Simulation summary

[r²SCAN] orthorhombic TiSi2 (titanium disilicide) (Cmcm), Pd-for-Si substitution (Pd_Si), the lowest of the inequivalent sites (remark: not checked against measurements): dissolution energy of Pd with elemental bulk Pd and Si as reference states = -0.66 eV
[RPBE on rescaled r2SCAN geometries] cubic WN (tungsten mononitride) (Pm-3m), C interstitial defect (C_i), most stable site, C next to 6 W, C taken from diamond (remark: not checked against measurements): solution energy without ZPE correction = 0.27 eV
[RPBE on r2SCAN geometries] cubic RuSi (ruthenium monosilicide) (Pm-3m), Ga-for-Ru substitution (Ga_Ru) (remark: not checked against measurements; may not be converged with the cell's size): dissolution energy of Ga with elemental bulk Ga and Ru as reference states = 3.81 eV
[PBEsol on r2SCAN geometries] cubic AlMo3 (Pm-3n), Ga-for-Mo substitution (Ga_Mo) (remark: not checked against measurements): dissolution energy of Ga with elemental bulk Ga and Mo as reference states = 1.28 eV
[optB86b-vdW on r2SCAN geometries] hexagonal MoC (molybdenum monocarbide) (P-6m2), Pt-for-C substitution (Pt_C), rich limits set by the pure elements or spontaneous vacancies, ignoring other compounds (remark: not checked against measurements): dissolution energy of Pt from bulk Pt (Mo-rich) = 6.48 eV, dissolution energy of Pt from bulk Pt (C-rich) = 6.93 eV
[r²SCAN] hexagonal V2AlC (vanadium aluminum carbide) (P6_3/mmc), Pd-for-Al substitution (Pd_Al) (remark: not checked against measurements): dissolution energy of Pd with elemental bulk Pd and Al as reference states = 0.29 eV
[RPBE on rescaled r2SCAN geometries] orthorhombic TiSi (titanium monosilicide) (Pnma), S at a vacancy trap on the Ti sublattice, S next to 1 Si and 4 Ti, host Si displaced off the lattice sites, including the vacancy's formation, S taken from H2S with release of H2, removed Ti referred to the pure element (remark: not checked against measurements): solution energy without ZPE correction = 3.53 eV, zero-point-corrected dissolution energy (zero-point term from r²SCAN) = 3.45 eV
[r²SCAN] an extra Bi atom in hydrogenated amorphous silicon nitride (SiN:H) with 20% H, charge +2, Fermi level at mid-gap, mean over cells' lowest sites (remark: not checked against measurements; the glass is a bond-switching model; the guest binds to a flaw of the glass in some cells): solution energy relative to bulk Bi = 3.83 eV, solution energy with a gas-phase Bi atom as reference = 1.55 eV
[r2SCAN+rVV10 on r2SCAN geometries] Ni atom inserted into amorphous La2Hf2O7, charge +3, Fermi level at mid-gap, mean over cells' lowest sites (remark: not checked against measurements; a learned potential made the glass): solution energy relative to bulk Ni = 2.40 eV, solution energy with a gas-phase Ni atom as reference = -2.45 eV
[PBEsol on r2SCAN geometries] cubic RuTi (Pm-3m), Nb-for-Ru substitution (Nb_Ru), rich limits set by the pure elements or spontaneous vacancies, ignoring other compounds (remark: not checked against measurements): dissolution energy of Nb from bulk Nb (Ru-rich) = 1.52 eV, dissolution energy of Nb from bulk Nb (Ti-rich) = 0.01 eV
[optB86b-vdW on r2SCAN geometries] Au (Fm-3m), Ir on Au's site (remark: not checked against measurements): solution energy of Ir relative to bulk Ir = 1.17 eV
[r2SCAN on r2SCAN+rVV10 geometries] amorphous SiOₓ with x = 1.75 (modelled as Si40O70), one NH3 molecule, at one cell's lowest site, centred 2.69 Å from the nearest atom of the undisturbed glass, closest contact N to Si 2.46 Å (remark: not checked against measurements; the glass is a bond-switching model): insertion energy (from the gas phase, negative when bound) = -0.47 eV
[r2SCAN+rVV10 on rescaled r2SCAN geometries] cubic W (tungsten) (Pm-3n), P bound to a monovacancy, the lowest of the inequivalent W sites, P next to 10 W, including the vacancy's formation, P taken from P2 gas (remark: not checked against measurements): solution energy without ZPE correction = -0.10 eV, zero-point-corrected dissolution energy (zero-point term from r²SCAN) = -0.08 eV
[RPBE on r2SCAN geometries] orthorhombic RhSi (rhodium silicide) (Pnma), Al-for-Rh substitution (Al_Rh), rich limits set by the pure elements or spontaneous vacancies, ignoring other compounds (remark: not checked against measurements): dissolution energy of Al from bulk Al (Rh-rich) = 1.60 eV, dissolution energy of Al from bulk Al (Si-rich) = 0.02 eV
[RPBE on r2SCAN geometries] hexagonal ZrB2 (zirconium diboride) (P6/mmm), Ag-for-B substitution (Ag_B), rich limits set by the pure elements or spontaneous vacancies, ignoring other compounds (remark: not checked against measurements; may not be converged with the cell's size): dissolution energy of Ag from bulk Ag (Zr-rich) = 4.04 eV, dissolution energy of Ag from bulk Ag (B-rich) = 5.54 eV
[optB86b-vdW on r2SCAN geometries] Ni3Si (Pm-3m), Zn on Ni's site, rich limits set by the pure elements or spontaneous vacancies, ignoring other compounds (remark: not checked against measurements): dissolution energy of Zn from bulk Zn (Ni-rich) = 0.36 eV, dissolution energy of Zn from bulk Zn (Si-rich) = -0.24 eV
[RPBE on r2SCAN geometries] tetragonal N2TaTi (I4_1/amd), Na-for-Ta substitution (Na_Ta), an ordered alloy (remark: not checked against measurements): dissolution energy of Na with elemental bulk Na and Ta as reference states = 0.51 eV
[r2SCAN+rVV10 on r2SCAN geometries] W atom inserted into amorphous GeSe, charge 0, mean over cells' lowest sites (remark: not checked against measurements; a learned potential made the glass): solution energy relative to bulk W = 1.05 eV, solution energy with a gas-phase W atom as reference = -7.30 eV
[RPBE on r2SCAN geometries] Ti2AlC (P63/mmc), interstitial In (remark: not checked against measurements; it pushes an atom of Al off its site): solution energy of In relative to bulk In = 1.03 eV
[RPBE on r2SCAN geometries] tetragonal NbAl3 (niobium trialuminide) (I4/mmm), Pt-for-Al substitution (Pt_Al), the lowest of the inequivalent sites (remark: not checked against measurements): dissolution energy of Pt with elemental bulk Pt and Al as reference states = -0.70 eV
[r²SCAN] hexagonal Hf (hafnium) (P6_3/mmc), Be interstitial defect (Be_i) (remark: not checked against measurements): solution energy of Be relative to bulk Be = 1.76 eV
[r²SCAN] tetragonal WSi2 (tungsten disilicide) (I4/mmm), F interstitial defect (F_i), most stable site, F next to 1 Si and 1 W, F taken from HF with release of H2 (remark: not checked against measurements): solution energy without ZPE correction = 5.65 eV, ZPE-corrected solution energy = 5.61 eV
[PBEsol on r2SCAN geometries] Sc atom inserted into amorphous La2O3, charge +3, Fermi level at mid-gap, mean over cells' lowest sites (remark: not checked against measurements; a learned potential made the glass; the glass settled further in some cells; this method may prefer other sites): solution energy relative to bulk Sc = -6.07 eV, solution energy with a gas-phase Sc atom as reference = -10.61 eV
[optB86b-vdW on r2SCAN geometries] cubic CoSi2 (cobalt disilicide) (Fm-3m), Ca-for-Co substitution (Ca_Co), rich limits set by the pure elements or spontaneous vacancies, ignoring other compounds (remark: not checked against measurements): dissolution energy of Ca from bulk Ca (Co-rich) = 4.73 eV, dissolution energy of Ca from bulk Ca (Si-rich) = 3.39 eV
[r²SCAN] hexagonal Ti3SiC2 (titanium silicocarbide) (P6_3/mmc), La-for-Si substitution (La_Si) (remark: not checked against measurements): dissolution energy of La with elemental bulk La and Si as reference states = 2.81 eV
[PBEsol on r2SCAN geometries] cubic NiSi2 (nickel disilicide) (Fm-3m), K-for-Si substitution (K_Si), rich limits set by the pure elements or spontaneous vacancies, ignoring other compounds (remark: not checked against measurements): dissolution energy of K from bulk K (Ni-rich) = 3.73 eV, dissolution energy of K from bulk K (Si-rich) = 4.41 eV
[RPBE on r2SCAN geometries] hexagonal VN (vanadium mononitride) (P-6m2), Cd-for-vanadium substitution (Cd_V), rich limits set by the pure elements or spontaneous vacancies, ignoring other compounds (remark: not checked against measurements; a structure wasn't relaxed in its final electronic state): dissolution energy of Cd from bulk Cd (V-rich) = 6.79 eV, dissolution energy of Cd from bulk Cd (N-rich) = 4.85 eV
[r²SCAN] Nb4N3 (I4/mmm), Os on N's site, the lowest of the inequivalent sites, rich limits set by the pure elements or spontaneous vacancies, ignoring other compounds (remark: not checked against measurements): dissolution energy of Os from bulk Os (Nb-rich) = 5.78 eV, dissolution energy of Os from bulk Os (N-rich) = 7.95 eV
[r²SCAN] AuAl2 (Fm-3m), Ar trapped at a vacancy of Al, Ar next to 4 Au and 6 Al, including the vacancy's formation, Ar taken from Ar gas, removed Al referred to the pure element (remark: not checked against measurements): solution energy without ZPE correction = 5.50 eV, ZPE-corrected solution energy = 5.53 eV
[optB86b-vdW on r2SCAN geometries] Ru2Al3 (I4/mmm), Pd on Al's site, the lowest of the inequivalent sites, rich limits set by the pure elements or spontaneous vacancies, ignoring other compounds (remark: not checked against measurements): dissolution energy of Pd from bulk Pd (Ru-rich) = 0.42 eV, dissolution energy of Pd from bulk Pd (Al-rich) = 1.53 eV
[RPBE on r2SCAN geometries] hexagonal TaB2 (tantalum diboride) (P6/mmm), Rh-for-B substitution (Rh_B) (remark: not checked against measurements): dissolution energy of Rh with elemental bulk Rh and B as reference states = 1.12 eV
[DD-PBE0 on r2SCAN geometries] one additional Ir atom in an H-free amorphous SiOC network with 9% C, charge +2, Fermi level at mid-gap, mean over cells' lowest sites (remark: not checked against measurements; the glass is a bond-switching model): solution energy with a gas-phase Ir atom as reference = -0.59 eV